DFT results

SnGa3Ru4 [P4/mmm, #123] by DFT (r2SCAN) (remark: metallic, and in good metals electrons carry most of the heat) -> Pugh's ductility index (B/G) 2.37, P-wave velocity V_P 5.63 km s⁻¹, shear wave velocity 2.93 km s⁻¹, average speed of sound 3.27 km s⁻¹, Debye temp. 402 K, minimum lattice contribution to the thermal conductivity 1.1 W/(m K)
Ga6InCa [Pmm2, #25] by DFT (r2SCAN) (remark: metallic, and in good metals electrons carry most of the heat) -> Pugh's ductility index (B/G) 2.86, P-wave velocity V_P 3.67 km s⁻¹, shear wave velocity 1.79 km s⁻¹, average speed of sound 2.01 km s⁻¹, Debye temp. 219 K, minimum lattice contribution to the thermal conductivity 0.54 W/(m K)
BaCu2As2O8 [P2_1/c, #14] by DFT (r2SCAN) -> Pugh's ductility index (B/G) 2.53, P-wave velocity V_P 4.26 km s⁻¹, shear wave velocity 2.17 km s⁻¹, average speed of sound 2.43 km s⁻¹, Debye temp. 300 K, minimum lattice contribution to the thermal conductivity 0.82 W/(m K)
alpha-ZnP2O6 [C2/c] by DFT (r2SCAN) -> Pugh's ductility index (B/G) 1.90, P-wave velocity V_P 6.37 km s⁻¹, shear wave velocity 3.54 km s⁻¹, average speed of sound 3.94 km s⁻¹, Debye temp. 522 K, minimum lattice contribution to the thermal conductivity 1.5 W/(m K)
Sm2CoS2O14Te2 [P-1, #2] by r²SCAN+U -> Pugh's ductility index (B/G) 1.86, P-wave velocity V_P 3.95 km s⁻¹, shear wave velocity 2.21 km s⁻¹, average speed of sound 2.46 km s⁻¹, Debye temp. 303 K, minimum lattice contribution to the thermal conductivity 0.80 W/(m K)
InIrZrMg [F-43m, #216] by DFT (r2SCAN) -> Pugh's ductility index (B/G) 2.57, P-wave velocity V_P 4.67 km s⁻¹, shear wave velocity 2.36 km s⁻¹, average speed of sound 2.65 km s⁻¹, Debye temp. 301 K, minimum lattice contribution to the thermal conductivity 0.76 W/(m K)
AuFeY2C [P4/mmm, #123] by DFT (r2SCAN) (remark: metallic, and in good metals electrons carry most of the heat) -> Pugh's ductility index (B/G) 1.86, P-wave velocity V_P 4.87 km s⁻¹, shear wave velocity 2.72 km s⁻¹, average speed of sound 3.03 km s⁻¹, Debye temp. 341 K, minimum lattice contribution to the thermal conductivity 0.82 W/(m K)
Mn3Si [I4/mmm] by DFT (r2SCAN) (remark: metallic, and in good metals electrons carry most of the heat) -> Pugh's ductility index (B/G) 1.49, P-wave velocity V_P 6.54 km s⁻¹, shear wave velocity 3.89 km s⁻¹, average speed of sound 4.31 km s⁻¹, Debye temp. 560 K, minimum lattice contribution to the thermal conductivity 1.5 W/(m K)
AlPt4Sr2Si3 [P-4m2, #115] by DFT (r2SCAN) (remark: metallic, and in good metals electrons carry most of the heat) -> Pugh's ductility index (B/G) 3.32, P-wave velocity V_P 4.25 km s⁻¹, shear wave velocity 1.97 km s⁻¹, average speed of sound 2.22 km s⁻¹, Debye temp. 249 K, minimum lattice contribution to the thermal conductivity 0.65 W/(m K)
CaGa3B4O12 [R32, #155] by DFT (r2SCAN) (remark: metallic, and in good metals electrons carry most of the heat) -> Pugh's ductility index (B/G) 2.71, P-wave velocity V_P 7.92 km s⁻¹, shear wave velocity 3.94 km s⁻¹, average speed of sound 4.42 km s⁻¹, Debye temp. 616 K, minimum lattice contribution to the thermal conductivity 1.9 W/(m K)
Cs2MgSn [Cmcm] by DFT (r2SCAN) -> Pugh's ductility index (B/G) 2.24, P-wave velocity V_P 2.27 km s⁻¹, shear wave velocity 1.20 km s⁻¹, average speed of sound 1.34 km s⁻¹, Debye temp. 110 K, minimum lattice contribution to the thermal conductivity 0.20 W/(m K)
Ga3Ni2Mg2 [C2/m, #12] by DFT (r2SCAN) (remark: metallic, and in good metals electrons carry most of the heat) -> Pugh's ductility index (B/G) 1.77, P-wave velocity V_P 5.32 km s⁻¹, shear wave velocity 3.02 km s⁻¹, average speed of sound 3.36 km s⁻¹, Debye temp. 404 K, minimum lattice contribution to the thermal conductivity 1.0 W/(m K)